Compound; Space group; System; Functional; Result; measured
LiAsI4; C2/m; -; PBEsol+D3; lowest optical-branch frequency at the BZ center (negative for an imaginary mode) 54.60 cm^-1; -
hexagonal CdZn₂O₃ (cadmium zinc oxide); P6₃mc; +1.6% [0001] uniaxial strain; DFT-PBEsol; lowest optical-branch frequency at the BZ center (negative for an imaginary mode) 29.88 cm^-1; -
trigonal SnSi₅ (tin silicide); P3m1; -; DFT (LDA); lowest optical-branch frequency at the BZ center (negative for an imaginary mode) 69.98 cm^-1; -
tetragonal TiPt₂Pd intermetallic; P4mm; -; EAM (force field); lowest optical-branch frequency at the BZ center (negative for an imaginary mode) 75.07 cm^-1; -
In2SeS; R3m; -; PET-MAD-S 1.6+D3(BJ) (machine-learned potential); lowest optical-branch frequency at the BZ center (negative for an imaginary mode) 39.99 cm^-1; -
tetragonal FeGa₂Se₄ (iron gallium selenide); I4̄2m; -; PET-OMat-S (machine-learned potential); lowest optical-branch frequency at the BZ center (negative for an imaginary mode) 75.58 cm^-1; -
tetragonal ZrMoN₂ (zirconium molybdenum nitride); P4/mmm; -; DFT-PBEsol; lowest optical-branch frequency at the BZ center (negative for an imaginary mode) -117.8 cm^-1; -
hexagonal NbC (niobium monocarbide); P6̄m2; lattice parameters set to NbN values; PET-MAD-S 1.6 (machine-learned potential); lowest optical-branch frequency at the BZ center (negative for an imaginary mode) 453.4 cm^-1; -
orthorhombic Zr₂SiGe; Pmmm; lattice parameters set to Ti₂SiGe values; DFT-PBE; lowest optical-branch frequency at the BZ center (negative for an imaginary mode) 110.8 cm^-1; -
AlN (aluminum nitride); -; -; DFT (LDA); "lowest optical-branch frequency at the BZ center (negative for an imaginary mode) 239.6 cm^-1; mean high-frequency relative permittivity 4.471; long-wavelength index of refraction (isotropic average) 2.115; n_e − n_o 0.052"; electronic permittivity 4.6, refractive index 2.15 (wurtzite, 300 K, infrared)
3C-silicon carbide; F4̄3m; under uniaxial strain of -1.5% in the [001] direction, other dimensions fixed; MEAM (force field); lowest optical-branch frequency at the BZ center (negative for an imaginary mode) 1151 cm^-1; -
tetragonal CdSnGe₂O₄; I4mm; -; DFT (LDA); lowest optical-branch frequency at the BZ center (negative for an imaginary mode) 48.39 cm^-1; -
cubic LiZrPt₂ intermetallic; Fm3̄m; 6 GPa; PET-OMAD-S (machine-learned potential); lowest optical-branch frequency at the BZ center (negative for an imaginary mode) 104.4 cm^-1; -
LiNbO3-type magnesium metastannate; -; -; PET-OMat-S (machine-learned potential); lowest optical-branch frequency at the BZ center (negative for an imaginary mode) 176.4 cm^-1; -
rock salt magnesium sulfide; -; [001]–[110] shear strain: +5.4%; DFT-PBE; "lowest optical-branch frequency at the BZ center (negative for an imaginary mode) 222.4 cm^-1; mean high-frequency relative permittivity 5.430; long-wavelength index of refraction (isotropic average) 2.330"; "unstrained MgS (Fm-3m): refractive index 2.268 (at 589 nm, 298 K); unstrained MgS (rock-salt, Fm-3m): electronic permittivity 5.11"
tetragonal CaSeO₄ (calcium selenate); I4₁/a; -; DFT-PBEsol; lowest optical-branch frequency at the BZ center (negative for an imaginary mode) 142.8 cm^-1; -